Formula; Symmetry; Method; Result
tetragonal TaNiGe₂; I4/mmm; GGA-PBE; "density of states within about 0.2 eV of the Fermi level 0.908 states/eV per atom; mean Fermi velocity 2.657 10⁵ m/s"
simple cubic Ge; Pm-3m; r²SCAN; density of states within about 0.2 eV of the Fermi level 0.438 states/eV per atom
orthorhombic Hg₂Sn₂S₃Te; Pmmm; GGA-PBE; density of states within about 0.2 eV of the Fermi level 0.297 states/eV per atom
hexagonal Sc₂Ga; P6₃/mmc; LDA; density of states within about 0.2 eV of the Fermi level 1.456 states/eV per atom